DFT (PBE) run on NiFe(11-20) slab (P-6m2, hexagonal), d_slab = 8.6 Å finished: total magnetic moment per atom = 1.72 μB/atom
DFT (PBEsol) run on GaVC2 (R3m, rhombohedral) finished: B0 = 176 GPa